First-principles data

La2Rh [R-3m] (-1.6% (0001) biaxial strain) was studied in optB88-vdW, where its electronic density of states near the Fermi level (within about 0.2 eV) equals 1.071 states/eV per atom, its mean carrier speed at the Fermi energy equals 3.484 10⁵ m/s, its elastic strain energy equals 1.859 meV atom⁻¹ and its average of the two in-plane principal stresses (tension taken as positive) equals -0.666 GPa.

Within hybrid DFT (HSE06), BaZn2AlSn [I4mm] is found to have an electronic density of states near the Fermi level (within about 0.2 eV) of 0.268 states/eV per atom.

Within HSE12, RhCuAl4 [R-3m] is found to have an electronic density of states near the Fermi level (within about 0.2 eV) of 0.300 states/eV per atom.

ScAgZn2 [F-43m] was studied in HISS, where its electronic density of states near the Fermi level (within about 0.2 eV) equals 0.331 states/eV per atom, its mean carrier speed at the Fermi energy equals 7.527 10⁵ m/s, its modulus of rigidity (Hill average) equals 32.26 GPa, its Young's modulus (Voigt–Reuss–Hill average) equals 86.36 GPa, its C11 equals 108.3 GPa and its C12 equals 79.64 GPa.

Within hybrid DFT (HSE06), Zr2InN [P63/mmc] ([0001] axis strained uniaxially by -0.75%) is found to have an electronic density of states near the Fermi level (within about 0.2 eV) of 0.330 states/eV per atom, an elastic strain energy of 0.411 meV atom⁻¹ and a uniaxial stress (+ tensile, − compressive) of -1.310 GPa.

Within DFT (PBEsol), Y3Rh2Ag [P4/mmm] (+1.5% equibiaxial strain in (001), other strain components zero) (remark: doubtful) is found to have an electronic density of states near the Fermi level (within about 0.2 eV) of 0.738 states/eV per atom and an elastic strain energy of 6.292 meV atom⁻¹.

Mo2TaNbC4 [Pmmm] was studied in DFT (PBEsol), where its electronic density of states near the Fermi level (within about 0.2 eV) equals 0.467 states/eV per atom, its modulus of rigidity (Hill average) equals 202.6 GPa, its Young's modulus (Voigt–Reuss–Hill average) equals 507.6 GPa, its ν_VRH equals 0.253, its longitudinal sound velocity vl (polycrystalline) equals 7.790 km s⁻¹ and its transverse wave speed cT in a polycrystalline solid equals 4.481 km s⁻¹.

Ir2Au [I4/mmm] (at the lattice parameters of Ir2Pt) was studied in DFT (r2SCAN), where its electronic density of states near the Fermi level (within about 0.2 eV) equals 0.963 states/eV per atom, its mean carrier speed at the Fermi energy equals 4.184 10⁵ m/s, its Drude ħω_p (rms average over x, y and z) equals 6.287 eV, its ħω_p,ab equals 6.252 eV, its bare c-axis plasma frequency ωp,c equals 6.358 eV and its mean ρ0 × λ over crystal directions equals 6.493 10⁻¹⁶ Ω m².

Within DFT (r2SCAN), V5Fe [Cmmm] is found to have an electronic density of states near the Fermi level (within about 0.2 eV) of 0.974 states/eV per atom.

Within DFT (LDA), GaAu2Sb [R-3m] is found to have an electronic density of states near the Fermi level (within about 0.2 eV) of 0.432 states/eV per atom and a mean carrier speed at the Fermi energy of 10.97 10⁵ m/s.

Within PBEsol+SOC, antiperovskite Co3InN is found to have an electronic density of states near the Fermi level (within about 0.2 eV) of 0.694 states/eV per atom, a maximum site-projected spin moment of 0.829 μB and a largest single-atom μ_orb (magnitude) of 0.038 μB.

B19 MoRh [Pmma] was studied in optPBE-vdW, where its electronic density of states near the Fermi level (within about 0.2 eV) equals 0.826 states/eV per atom and its mean carrier speed at the Fermi energy equals 4.853 10⁵ m/s.

Within hybrid DFT (HSE06), AuAl [P-6m2] is found to have an electronic density of states near the Fermi level (within about 0.2 eV) of 0.241 states/eV per atom and a mean carrier speed at the Fermi energy of 13.28 10⁵ m/s.

Within HSEsol, Cd4Co [I4/m] (+2.25% equibiaxial strain in (001), other strain components zero) is found to have an electronic density of states near the Fermi level (within about 0.2 eV) of 0.260 states/eV per atom, an elastic strain energy of 7.575 meV atom⁻¹ and an average of the two in-plane principal stresses (tension taken as positive) of 2.672 GPa.

Within DFT (PBEsol), V3S3SeTe2 [Cm] (on the lattice of Mo3S3SeTe2) is found to have an electronic density of states near the Fermi level (within about 0.2 eV) of 0.522 states/eV per atom, an electron spin polarization in an energy window around EF of -18.40 % and a maximum site-projected spin moment of 0.884 μB.

Within DFT (LDA), Ag2CuZn [P4mm] (on the lattice of Ir2CuZn) (remark: doubtful: it relaxed to a cell whose proportions differ from the given one's by over 8%) is found to have an electronic density of states near the Fermi level (within about 0.2 eV) of 0.242 states/eV per atom and a mean carrier speed at the Fermi energy of 11.86 10⁵ m/s.

Y2PdSn [Amm2] was studied in DFT (r2SCAN), where its electronic density of states near the Fermi level (within about 0.2 eV) equals 0.520 states/eV per atom, its mean carrier speed at the Fermi energy equals 3.620 10⁵ m/s, its Drude ħω_p (rms average over x, y and z) equals 2.841 eV and its mean ρ0 × λ over crystal directions equals 26.45 10⁻¹⁶ Ω m².

Within DFT (r2SCAN), CoB [Pnma] (-1.6% (001) biaxial strain) is found to have an electronic density of states near the Fermi level (within about 0.2 eV) of 0.160 states/eV per atom, an elastic strain energy of 6.495 meV atom⁻¹ and an average of the two in-plane principal stresses (tension taken as positive) of -8.969 GPa.

Within r²SCAN+SOC, CaMgAu2 [P4/mmm] is found to have an electronic density of states near the Fermi level (within about 0.2 eV) of 0.357 states/eV per atom and a mean carrier speed at the Fermi energy of 8.720 10⁵ m/s.

Within GFN1-xTB (tight binding), Nb3SeS5 [R3] (remark: doubtful: it relaxed to a cell whose proportions differ from the given one's by over 8%) is found to have an electronic density of states near the Fermi level (within about 0.2 eV) of 1.072 states/eV per atom, a C11 of 40.04 GPa, a C12 of 50.40 GPa, a C13 of 50.09 GPa, a C33 of 160.3 GPa and a C44 of -3.40 GPa.

ZrAuAl [P63/mmc] (+3% uniaxial deformation along [11-20], cell otherwise fixed) was studied in DFT (r2SCAN), where its electronic density of states near the Fermi level (within about 0.2 eV) equals 0.767 states/eV per atom, its elastic strain energy equals 12.33 meV atom⁻¹ and its uniaxial stress (+ tensile, − compressive) equals 6.704 GPa.

ScIrRhGa [F-43m] was studied in hybrid DFT (HSE06), where its electronic density of states near the Fermi level (within about 0.2 eV) equals 0.090 states/eV per atom, its modulus of rigidity (Hill average) equals 101.2 GPa, its Young's modulus (Voigt–Reuss–Hill average) equals 259.3 GPa, its C11 equals 312.6 GPa, its C12 equals 140.8 GPa and its C44 equals 112.8 GPa.

V5Si [Cmmm] was studied in DFT (r2SCAN), where its electronic density of states near the Fermi level (within about 0.2 eV) equals 0.842 states/eV per atom.

Within vdW-DF-cx, TiRuNiAl [P4mm] (on the lattice of TiRuRhAl) is found to have an electronic density of states near the Fermi level (within about 0.2 eV) of 0.556 states/eV per atom and a mean carrier speed at the Fermi energy of 3.008 10⁵ m/s.